HoNi4Cd (F-43m) | r²SCAN | mean Bader charge on holmium atoms 1.51 e | mean Bader charge on nickel atoms -0.40 e | mean Bader charge on cadmium atoms 0.09 e
Ti3Rh2Cu (Cmmm) | r²SCAN | mean Bader charge on titanium atoms 1.40 e | mean Bader charge on rhodium atoms -1.60 e | mean Bader charge on copper atoms -1.00 e
YPd$_2$Bi (#225) | r²SCAN | mean Bader charge on yttrium atoms 1.72 e | mean Bader charge on palladium atoms -0.78 e | mean Bader charge on bismuth atoms -0.15 e
GdTa$_3$O$_9$ (#12) | r²SCAN | mean Bader charge on gadolinium atoms 2.25 e | mean Bader charge on tantalum atoms 3.05 e | mean Bader charge on oxygen atoms -1.27 e
Sr$_2$MnSbSe$_5$ (#36) | r²SCAN+rVV10 | mean Bader charge on strontium atoms 1.52 e | mean Bader charge on manganese atoms 1.08 e | mean Bader charge on antimony atoms 1.04 e | mean Bader charge on selenium atoms -1.03 e
AcPaS$_4$ (#123) | r²SCAN+rVV10 | mean Bader charge on actinium atoms 2.08 e | mean Bader charge on protactinium atoms 2.39 e | mean Bader charge on sulfur atoms -1.12 e
Al$_2$VCl$_8$ (#15) | r²SCAN+U+rVV10 | mean Bader charge on aluminum atoms 2.45 e | mean Bader charge on vanadium atoms 1.45 e | mean Bader charge on chlorine atoms -0.79 e
CsCl-type OsAl | r²SCAN | mean Bader charge on osmium atoms -2.25 e | mean Bader charge on aluminum atoms 2.25 e
Zr$_4$NiRu (#97) | r²SCAN | mean Bader charge on zirconium atoms 0.95 e | mean Bader charge on nickel atoms -1.67 e | mean Bader charge on ruthenium atoms -2.14 e
Li4GaF7 (F-43m) | r²SCAN | mean Bader charge on lithium atoms 0.91 e | mean Bader charge on gallium atoms 2.21 e | mean Bader charge on fluorine atoms -0.83 e
K$_3$Na$_2$ReO$_6$ (#12) | r²SCAN | mean Bader charge on potassium atoms 0.83 e | mean Bader charge on sodium atoms 0.88 e | mean Bader charge on rhenium atoms 3.09 e | mean Bader charge on oxygen atoms -1.22 e
Sr2Ag4Zn3In (P-4m2) | r²SCAN | mean Bader charge on strontium atoms 1.41 e | mean Bader charge on silver atoms -0.66 e | mean Bader charge on zinc atoms -0.07 e | mean Bader charge on indium atoms 0.03 e